First-principles data

## (11-20)-oriented rhombohedral ScHf2Zr4 surface (R-3m), 4.8-Å-thick slab
r²SCAN results
near-Fermi-level density of states (DOS, window half-width ≈ 0.2 eV): 1.196 states/eV per atom